## polar orthorhombic HfO2 (No. 29), C-on-O substitution complexed with a F-on-O substitution, charge 0, spin 1/2, on the O site with 3 Hf at a mean 2.10 Å and the O site with 4 Hf at a mean 2.18 Å, about C1 symmetry, nucleus: Hf with 6 O at 2.04 to 2.29 Å and 1 C at 2.23 Å, 2.23 Å from the atom with the most spin
r2SCAN on HSE06 geometries results
remark: this charge is never the stable one; the electron may be partly the host's own; the isotropic part lacks core polarization
isotropic hyperfine coupling constant of ¹⁷⁷Hf: 45.1 MHz
dipolar ¹⁷⁷Hf hyperfine coupling constant T (A∥ = a_iso + 2T): 6.37 MHz

## ordered Hf0.5Zr0.5O2 (No. 7), Si-on-Hf substitution complexed with an O-site vacancy, polar orthorhombic phase, Hf and Zr in alternate (001) planes, charge +1, spin 1/2, on the O site with 2 Hf and 2 Zr at a mean 2.19 Å, about C1 symmetry, nucleus: Hf with 7 O at 2.07 to 2.26 Å, 3.77 Å from the atom with the most spin
r2SCAN on HSE06 geometries results
remark: hardly checked against measurements for such a metal; this charge is never the stable one; the isotropic part lacks core polarization
isotropic hyperfine coupling constant of ¹⁷⁷Hf: 12.3 MHz
dipolar ¹⁷⁷Hf hyperfine coupling constant T (A∥ = a_iso + 2T): 0.50 MHz

## hafnon (HfSiO4), Y-on-Hf substitution complexed with an O-site vacancy, charge 0, spin 1/2, about Cs symmetry, nucleus: Hf with 8 O at 2.09 to 2.27 Å, 3.64 Å from the atom with the most spin
DD-PBE0 on HSE06 geometries results
remark: this charge is never the stable one; the isotropic part lacks core polarization
isotropic hyperfine coupling constant of ¹⁷⁷Hf: 24.5 MHz
dipolar ¹⁷⁷Hf hyperfine coupling constant T (A∥ = a_iso + 2T): 2.04 MHz

## alpha-Al2O3 (R-3c), Hf on Al's site next to a vacancy of O, charge 0, spin 1/2, about C1 symmetry, nucleus: Hf with 5 O at 2.02 to 2.34 Å, part of the defect and with the most spin
r2SCAN on HSE06 geometries results
remark: hardly checked against measurements for such a metal; the orbital term is left out, and may be large; the isotropic part lacks core polarization
isotropic hyperfine coupling constant of ¹⁷⁷Hf: 36.6 MHz
dipolar ¹⁷⁷Hf hyperfine coupling constant T (A∥ = a_iso + 2T): -17.0 MHz

## monoclinic Ga2O3, Hf-on-Ga substitution complexed with a Ga-site vacancy, charge 0, spin 1, on the Ga site with 4 O at a mean 1.84 Å and the Ga site with 4 O at a mean 1.84 Å, about C2h symmetry, nucleus: Hf with 6 O at 2.06 Å, part of the defect, 3.68 Å from the atom with the most spin
DD-PBE0 on HSE06 geometries results
remark: the isotropic part lacks core polarization
isotropic hyperfine coupling constant of ¹⁷⁷Hf: -0.46 MHz
dipolar ¹⁷⁷Hf hyperfine coupling constant T (A∥ = a_iso + 2T): 0.06 MHz